compound  symmetry  system  method  result
trigonal Ba₃Eu₂Nb₄O₁₅  P-3m1, no. 164  -  PBE+U  formation energy -3.29 eV/atom
boron phosphide  -  two-dimensional crystal  DFT (LDA)  lowest optical phonon at the zone centre (negative if imaginary) 304.6 cm⁻¹
Sn2GeSiO8  Pmmm  +2% biaxial strain in the (100) plane, other dimensions held  DFT (r2SCAN)  mean electron effective mass 0.23 m_e
InGaN2  P3m1  -  PET-OMAD-S (machine-learned potential)  shear modulus (Hill average) 67.04 GPa; Young's modulus (Hill average) 175.0 GPa; elastic constant C11 239.7 GPa; elastic constant C12 106.7 GPa; elastic constant C13 89.19 GPa; elastic constant C33 300.7 GPa